Simulation summary

C$_{2}$H$_{4}$ adsorbate on a clean Cu$_{2}$O(111) substrate, adsorbed as the whole molecule, 0.81 per square nanometre by r2SCAN+rVV10 => shortest bond length between an C atom of the adsorbate and an Cu atom of the surface 2.02 angstrom, largest-magnitude change in C-C bond length on adsorption (signed) 0.052 angstrom, largest adsorption-induced change in C-H bond length 0.003 angstrom